Computed values

Q: What does r2SCAN+rVV10 give for ordered InSe0.5S0.5 (R3m) (remark: doubtful: the cell and its end members may not have kept one structure)?
A: The E_mix (ref. InSe and InS, both R3m) is 6.326 meV atom⁻¹.